Computed values

With hybrid DFT (HSE06), we obtain for tetragonal ordered Ru$_2$Ge$_{0.5}$Si$_{0.5}$ (space group P4/mmm, no. 123) a density of states within about 0.2 eV of the Fermi level of 0.907 states/eV per atom.